{"formula": "gas-phase Ti(CH₃)Cl₃ + AlI₃ ligand-exchange product complex before dissociation into Ti(CH₃)Cl₂I and AlClI₂", "case": "singlet state", "xc": "ωB97X-D3(BJ)", "Ti-Cl distance (bond that the reaction breaks) [Å]": 2.50, "Ti-Cl Mayer bond order (bond that the reaction breaks)": 0.57, "Al-I distance (bond that the reaction breaks) [Å]": 4.60, "Al-I Mayer bond order (bond that the reaction breaks)": 0.00, "Ti-I distance (bond that the reaction forms) [Å]": 2.49, "Ti-I Mayer bond order (bond that the reaction forms)": 1.35}